First-principles data

A neutral Y vacancy (site 1 of 2) in Y2H2ClI3 (space group P3m1) (32-atom cell) was studied in MS1, where its calculated largest gap near EF equals 3.156 eV and its calculated highest occupied to lowest unoccupied eigenvalue gap equals 0.000 eV.

An I_Se center in MgZn₃SeTe₃ (space group #160) (substituted fraction x = 1/4) was studied in HSE06, where its calculated largest gap near EF equals 2.027 eV and its calculated highest occupied to lowest unoccupied eigenvalue gap equals 0.000 eV.

Within HSE06, a neutral v_O center (site 7 of 9) in K₃TaNb₂O₉ (space group #6) (periodic cell with 30 atoms) (remark: doubtful: the moment doesn't fit the electron count, so bands are partly filled on this k-mesh) is found to have a calculated largest gap near EF of 2.549 eV, a calculated highest occupied to lowest unoccupied eigenvalue gap of 0.000 eV, a net spin magnetic moment per cell of 1.5 μB and a maximum atom-resolved spin moment of 0.311 μB.

Within SCAN0, Sc2In2GaN5 (space group Immm) is found to have a calculated largest gap near EF of 2.971 eV and a calculated highest occupied to lowest unoccupied eigenvalue gap of 2.971 eV.

A Cu_Mg center (site 1 of 2) in Mg₂Cd₃S₅ (space group #160) (substituted fraction x = 1/8) was studied in DD-RSH-CAM (remark: doubtful), where its calculated largest gap near EF equals 3.364 eV.

Within LDA, InAlSe2 (space group Cc) is found to have a calculated largest gap near EF of 0.619 eV and a calculated highest occupied to lowest unoccupied eigenvalue gap of 0.619 eV.

Within LDA, a neutral S interstitial in CdZn2S3 (space group R3m) (24-atom cell) is found to have a calculated largest gap near EF of 0.901 eV and a calculated highest occupied to lowest unoccupied eigenvalue gap of 0.901 eV.

Measurements on undoped ZnO (hexagonal) find a band gap of 3.2 eV (300 K, direct). A Pt_Zn center in rock salt zinc oxide (space group #225) (substituted fraction x = 1/27) was studied in HISS, where its calculated largest gap near EF equals 2.502 eV and its calculated highest occupied to lowest unoccupied eigenvalue gap equals 2.502 eV.

P substituting for Se (site 4 of 4) in SnGe3Se8 (space group C2) (1 in 24) was studied in CAM-B3LYP (remark: doubtful), where its calculated largest gap near EF equals 4.197 eV.

Within BLYP, TiGeO4 (space group I41md) is found to have a calculated largest gap near EF of 1.461 eV and a calculated highest occupied to lowest unoccupied eigenvalue gap of 1.461 eV.

Within HSE12s+SOC, Ba₃CaTe₄ (space group #13) is found to have a calculated largest gap near EF of 1.951 eV and a calculated highest occupied to lowest unoccupied eigenvalue gap of 1.951 eV.

Within r2SCAN, a neutral v_S center (site 1 of 3) in Li₂SnGeS₄ (space group #8) (periodic cell with 32 atoms) is found to have a calculated largest gap near EF of 2.003 eV and a calculated highest occupied to lowest unoccupied eigenvalue gap of 2.003 eV.